First-principles data

- ErLa2O4Cl (P4/mmm): SOGGA (remark: not the ground state) formation energy -3.21 eV atom⁻¹
- cubic CaWF6 (Fm-3m, No. 225): MS1 (remark: doubtful: it includes the strain energy of another functional's geometry) formation energy -2.76 eV atom⁻¹
- monoclinic La2CuSi2 (C2/m, No. 12): PET-OMAD-S (machine-learned potential) formation energy -0.70 eV atom⁻¹
- CaScCu2Ge2 (P-3m1): DFT-LDA (remark: doubtful: it includes the strain energy of another functional's geometry) formation energy -0.61 eV atom⁻¹